With B3LYP-D4/C-PCM with 12 explicit outer waters, we obtain for [SbF2(OH)2]⁻ in aqueous solution (disphenoidal, singlet) a d_avg(Sb–F) of 2.160 Å, a mean Sb–O(hydroxido) bond length of 2.024 Å, a n_HB donated to outer-shell waters of 2 and a number of hydrogen bonds accepted from outer-sphere water molecules of 6.